Compound	Space group	Functional	Result
La3Zn2Sn2	Immm	DFT-HSE06	density of states within about 0.4 eV of the Fermi level 0.651 states/eV per atom
ScRhNiIn	Imm2, orthorhombic	DFT-r2SCAN	density of states within about 0.4 eV of the Fermi level 0.611 states/eV per atom
LaCo3Al2	P6/mmm	DFT-HSE06	density of states within about 0.4 eV of the Fermi level 0.394 states/eV per atom; spin polarisation near the Fermi level 26.54 %; largest spin moment on one atom 1.889 μB
Rh3MgIn2	P-3m1	MS1	density of states within about 0.4 eV of the Fermi level 0.253 states/eV per atom; energy of mixing from RhIn and RhMg in the Pm-3m structure -112.5 meV/atom